{"compound": "MnCr3Pt12", "space_group": "Im-3m, cubic", "method": "DFT (PBEsol)", "mixing enthalpy with respect to Pm-3m MnPt3 and Pm-3m CrPt3 [meV/atom]": 4.474, "Hill shear modulus [GPa]": 104.8, "Young's modulus (Voigt–Reuss–Hill average) [GPa]": 277.1, "maximum phonon frequency at Γ (simulation cell) [cm-1]": 213.7, "Poisson's ratio (Hill)": 0.323, "polycrystalline P-wave velocity [km s⁻¹]": 4.670}